revTPSS gives WMnAs (space group P4/nmm) (remark: not the ground state) a formation energy of 0.07 eV per atom.
PBEsol predicts that rhombohedral Ru2Co5 (space group #166) has a formation energy of 0.14 eV per atom.
PET-OMAD-S (machine-learned potential) predicts that CuHg2ScSe4 (space group Cm) has a formation energy of -0.56 eV per atom.
r2SCAN gives CsPdBr3 (space group P63/mmc) a formation energy of -1.12 eV per atom.
r2SCAN predicts that hexagonal Sc6MnAs2 (space group #189) has a formation energy of -0.73 eV per atom.
rev-vdW-DF2 predicts that tetragonal ordered PbSe0.75Te0.25 (space group #99) has a formation energy of -0.51 eV per atom.
AM05 predicts that tetragonal In2Pt (space group #140) (remark: doubtful: it includes the strain energy of another functional's geometry) has a formation energy of -0.40 eV per atom.
rev-vdW-DF2 gives trigonal TaPt4SSe9 (space group #156) a formation energy of -0.46 eV per atom.
SevenNet-l3i5 (machine-learned potential) gives monoclinic Ba2SO (space group #9) a formation energy of -2.18 eV per atom.
PBEsol gives tetragonal Ti8InC4 (space group #87) a formation energy of -0.73 eV per atom.
HSE06 gives tetragonal MgSc2Fe (space group #123) a formation energy of 0.04 eV per atom.
PBEsol gives V7InN2 (space group P4/mmm) a formation energy of -0.55 eV per atom.
vdW-DF-cx predicts that rhombohedral HgCd2S2Se (space group #160) (remark: doubtful: it includes the strain energy of another functional's geometry) has a formation energy of -0.58 eV per atom.
HSE06 gives tetragonal Os4Ni5 (space group #139) a formation energy of 0.33 eV per atom.
rev-vdW-DF2 gives trigonal TiPtSe2Te2 (space group #164) a formation energy of -0.55 eV per atom.
r2SCAN predicts that rhombohedral BiMnF6 (space group #148) has a formation energy of -2.65 eV per atom.
HSE06 predicts that tetragonal BaVMnP2 (space group #119) (remark: doubtful: it includes the strain energy of another functional's geometry) has a formation energy of -0.94 eV per atom.
TPSS predicts that hexagonal Zr3Co2PdAl3 (space group #189) (remark: doubtful: it includes the strain energy of another functional's geometry) has a formation energy of -0.63 eV per atom.
PBEsol predicts that TlRbLi2Te2 (space group P4mm) has a formation energy of -0.84 eV per atom.
PBEsol predicts that tetragonal W3Pd2 (space group #139) has a formation energy of 0.09 eV per atom.
PBEsol predicts that cubic Cs2CuIrI6 (space group #225) has a formation energy of -0.78 eV per atom.
HSE06+D3(BJ) gives monoclinic C14H18Ag2Cl4P2 (space group #12) (remark: doubtful: it includes the strain energy of another functional's geometry) a formation energy of -0.10 eV per atom.
r2SCAN predicts that tetragonal ordered Nb0.75Ta0.25Ti (space group #123) has a formation energy of 0.11 eV per atom.
BEEF-vdW gives LaMnSiN (space group P4/nmm) a formation energy of -0.94 eV per atom.
MACE-MPA-0 (machine-learned potential) predicts that tetragonal MnFeCoNi (space group #119) has a formation energy of 0.00 eV per atom.
PET-MAD-S 1.6+D3(BJ) (machine-learned potential) predicts that rhombohedral Na4ZnAs2 (space group #166) has a formation energy of -0.56 eV per atom.
PET-MAD-S 1.6 (machine-learned potential) gives monoclinic HfMo3N4 (space group #12) a formation energy of -0.81 eV per atom.
PBEsol gives trigonal LiGeBiS3 (space group #156) a formation energy of -0.60 eV per atom.
RPA@r²SCAN gives CaB2Se4 (space group I4/m) a formation energy of -0.73 eV per atom.
MS0 gives rhombohedral Y4Li2InGa (space group #166) a formation energy of -0.38 eV per atom.
PET-OMat-S (machine-learned potential) predicts that tetragonal Hf2FeIn (space group #123) has a formation energy of -0.21 eV per atom.
PBEsol+D3 gives monoclinic KSbBr4 (space group #12) a formation energy of -1.44 eV per atom.